DFT results

| formula | system | method | remark | result |
|---|---|---|---|---|
| thermally activated (plasma-free) ALD of CoSi2 on CoSi2(111) with Si termination, half-cycles in the order Co(CO)3(NO), SiH3Cl | doses: 10 Pa for 2 s then 100 Pa for 10 s, with 5 s purges | a mean-field microkinetic model on rev-vdW-DF2 (worse than guessing on published processes) | this model missed its lab check; the model has no sink for the precursor's carbon, so any that stays limits growth; saturation is unsure, as dense layers rebuild the surface; no growth of CoSi2, with solid Si3N4 favoured; that may be false, as this functional puts deposition too far uphill; not yet steady | net number of Co atoms deposited per unit area per cycle at 100 °C 0.00 atoms/nm²; net number of Si atoms deposited per unit area per cycle at 100 °C 0.00 atoms/nm²; net number of Co atoms deposited per unit area per cycle at 400 °C 0.031 atoms/nm²; net number of Si atoms deposited per unit area per cycle at 400 °C 0.062 atoms/nm² |
| thermal ALD of CoSi on Co/Si-terminated CoSi(100) from Co(acac)2, then SiH3CH3 | doses: 10 Pa for 2 s then 100 Pa for 10 s, with 5 s purges, acac: acetylacetonate | a mean-field microkinetic model on RPBE//rev-vdW-DF2 (worse than guessing on published processes) | this model missed its lab check; growth from the precursor alone may be false; the model has no sink for the precursor's carbon, so any that stays limits growth; no growth of CoSi; that may be false, as this functional puts deposition too far uphill | net number of Co atoms deposited per unit area per cycle at 100 °C 0.00 atoms/nm²; net number of Si atoms deposited per unit area per cycle at 100 °C 0.00 atoms/nm²; net number of Co atoms deposited per unit area per cycle at 200 °C 0.00 atoms/nm²; net number of Si atoms deposited per unit area per cycle at 200 °C 0.00 atoms/nm²; net number of Co atoms deposited per unit area per cycle at 300 °C 0.00 atoms/nm²; net number of Si atoms deposited per unit area per cycle at 300 °C 0.00 atoms/nm² |